Calculated properties

| Formula | Space group | Theory | Elastic modulus c45 [GPa] | Elastic modulus c46 [GPa] | Elastic modulus c56 [GPa] |
|---|---|---|---|---|---|
| Ag2Se2O7 | P-1 | r²SCAN | 1.1 | 3.8 | -1.5 |